MgCo3Al2 [P4/mmm]
functional: PBEsol
calculated Eg: 0.00 eV

trigonal CsKZrF6 [P312], -3% equibiaxial strain in (10-10)
functional: HSE06
calculated Eg: 8.91 eV

SrAl4O7 [C2/c], +2% biaxial strain in the (001) plane, other dimensions held
functional: CAM-B3LYP
calculated Eg: 8.52 eV
observed: SrAl4O7 (C2/c): optical gap 5.11 eV (powder, doped with 15% Dy3+, combustion synthesis, UV absorption)

monoclinic Rb3Cr3SeS5 [Cm]
functional: PBEsol
calculated Eg: 1.01 eV